Simulation summary

## vacant Ge site near the interface between a pseudomorphic Si₀.₇₅Ge₀.₂₅ layer and its Si(001) substrate, 4.9 angstroms inside the Si₀.₇₅Ge₀.₂₅ from interface 1, at a site with 1 Ge and 3 Si bonds
TASK results
remark: one site in one model; the same calculation in HSE06 missed its lab check
effective correlation energy U_eff at charge state +1: 0.02 eV
effective correlation energy U_eff at charge state 0: 0.68 eV
effective correlation energy U_eff at charge state -1: 0.17 eV

## an O vacancy near the interface of amorphous ZrO2 on amorphous Al2O3, 4.2 Å into the amorphous Al2O3 from interface 2, at a site bonded to 3 Al
r²SCAN results
remark: one site in one model; includes a wider rearrangement of the stack; a lower structure may be missing; the same calculation in HSE06 missed its lab check
effective correlation energy U_eff at charge state +1: -1.69 eV

## N on O's site in amorphous In-Ga oxide (In:Ga = 1:2), at an O site originally bonded to Ga at 1.90 Å, Ga at 1.90 Å, Ga at 1.97 Å, In at 2.54 Å
r²SCAN results
remark: a learned potential made the glass; not checked against measurements, and a related check on crystals missed; a single hole may be bound too weakly; one site in one model
effective electron–electron correlation energy U: -0.48 eV

## oxygen vacancy near the a-HfO₂/a-InGaZnO₄ interface, mixed Ga/Zn coordination (1 Ga, 2 Zn), 1.4 Å inside a-InGaZnO₄ from interface 1
TASK results
remark: one site in one model; includes a wider rearrangement of the stack; the carrier is trapped on other atoms nearby; not converged with the cell's size; a lower structure may be missing; the same calculation in HSE06 missed its lab check
effective correlation energy U_eff at charge state +1: -0.84 eV